Calculated properties

crystal & space group & system & functional & remark & work function Φ [eV] & expt. \\
\hline
IrCu & P$\bar{6}$m2 & (11$\bar{2}$0) face, t$_{film}$ = 4.0 Å & PBE & - & 4.48 & - \\
MoReS4 & - & sheet, under +1.6% of biaxial strain in its plane & r²SCAN & - & 4.60 & - \\
Nb & - & thin (111)-oriented layer, around 8 angstroms thick, outermost niobium swapped out for silver & r²SCAN & - & 4.11 & - \\
LiNiAl$_{2}$ & Fm$\bar{3}$m & (110) face, t$_{film}$ = 4.2 Å & PBEsol & - & 3.84 & - \\
GaAl$_{2}$ & Immm & (001) face, t$_{film}$ = 13.0 Å & PBE & - & 4.20 & - \\
rhombohedral Bi & - & (0001) face, t$_{film}$ = 11.6 Å & PBEsol & - & 4.27 & Bi (R-3m): work function = 4.4 eV (average over several experimental determinations) \\
W$_{2}$MoGeSi$_{5}$ & Cm & (010) face, t$_{film}$ = 9.1 Å & PBEsol & - & 4.42 & - \\
Ni$_{2}$Cu$_{5}$ & C2/m & (100) face, t$_{film}$ = 8.2 Å & vdW-DF-C09 & - & 4.57 & - \\
ScCu$_{2}$N$_{2}$Cl & P$\bar{6}$m2 & (11$\bar{2}$0) face, t$_{film}$ = 9.5 Å & r²SCAN & - & 4.77 & - \\
tiemannite (HgSe) & - & (110) face, t$_{film}$ = 20.0 Å & PBEsol & - & 5.33 & - \\
WMo$_{2}$ & Fmmm & (100) face, t$_{film}$ = 6.3 Å & PBEsol & - & 4.09 & - \\
VFeSb & F-43m & (110) surface, 4.1 Å film & PBE & doubtful & 4.23 & - \\